Task: estimate the r2SCAN0 result for Sr(IO3)2·H2O (P21/c, No. 14).
Answer: net spin moment 0.00 μB per atom

Task: estimate the r2SCAN+rVV10 result for Sn4Se4Br (I4/m).
Answer: net spin moment 0.00 μB per atom

Task: estimate the r2SCAN+U result for Y2FeSbO7 (Imma, No. 74).
Answer: net spin moment 0.00 μB per atom

Q: What does DFT (r2SCAN) give for UCo2Ga (P63/mmc, No. 194)?
A: The net spin moment is 0.08 μB per atom.